Calculated properties

| formula | symmetry | system | method | result |
|---|---|---|---|---|
| TaMo2 | Cmmm | - | DFT (r2SCAN) | mean density of states in a window of roughly ±0.2 eV centred on E_F 0.471 states/eV per atom |
| WNb2S3Se3 | P3m1 | - | HSE06+D3(BJ) | mean density of states in a window of roughly ±0.2 eV centred on E_F 0.398 states/eV per atom |
| Nb3MoN4 | P-6m2 | +0.5% biaxial strain in the (0001) plane | DFT (r2SCAN) | mean density of states in a window of roughly ±0.2 eV centred on E_F 0.273 states/eV per atom; energy relative to the unstrained structure 1.445 meV/atom; mean biaxial stress (tension positive) 3.659 GPa |
| Heusler FeCo2Ga | - | at 6 GPa | DFT (r2SCAN) | mean density of states in a window of roughly ±0.2 eV centred on E_F 0.328 states/eV per atom; mean Fermi speed 5.599 10⁵ m/s; spin polarization P close to the Fermi level 11.38 %; maximum atom-resolved spin moment 2.890 μB |